Crystal, Case, Theory, Remark, Result
an O vacancy with added H near the interface of Al2O3 on Al0.25Ga0.75N(0001), "0.8 Å into the amorphous Al2O3 from interface 1, the Ga face, (0001), of Al0.25Ga0.75N against Al2O3", r²SCAN, one site in one model; the passivant doesn't stay bonded at the defect; a nearby site is lower; a lower state of another sort isn't counted; the same calculation in HSE06 missed its lab check, transition level above valence band of Al0.25Ga0.75N (+3/+1) 0.67 eV
SiH(CH3)2(OSiH3) + H3PO4 → P(O)(OH)2(OSiH(CH3)2) + SiH3(OH) in water, "1 mol dm⁻³ in pure water, undissociated forms, no explicit solvent", DLPNO-CCSD(T)/CBS//B3LYP-D4 plus ωB97M-V/SMD solvation, checked against only a few measurements, Gibbs energy of reaction at 25 °C 3.6 kJ/mol
amorphous 1:3:2 indium-gallium-zinc oxide, "O atom (bonded to 2 Ga and 1 Zn; to 2 Ga and 2 Zn without the defect; 2.15 Å from the defect) at an O vacancy holding one H (charge +1; as H on metal; the missing O was bonded to 2 Ga and 2 Zn; nearest metals Zn at 1.7 Å, Ga at 1.9 Å, Ga at 2.3 Å, Zn at 2.4 Å and Ga at 3.4 Å)", LAK on r²SCAN geometries, such values missed their lab check; a learned potential made the glass, quadrupole coupling C_Q of ¹⁷O 5.23 MHz
bare (111)-oriented iridium surface, "N atom (in C4H12N2Si; bonded to 2 C and Si, and to Ir of the surface) of reacted SiH2(NMe2)2 (split into C4H12N2Si (on Ir) and 2 × H (on Ir)), surface concentration Γ = 0.98 nm⁻²", PBEsol ΔSCF on r²SCAN+rVV10 geometries, not checked against measurements; other products may be lower, "core-level N 1s binding-energy shift (relative to N bonded to 2 C and Si in gaseous SiH2(NMe2)2, after adding the adsorbate-free surface's work function) 0.57 eV"